First-principles data

We ran HSEsol on InSnSb in P3m1, no. 156 (remark: without LO-TO splitting) and found that its ω_max(Γ) is 131 cm-1.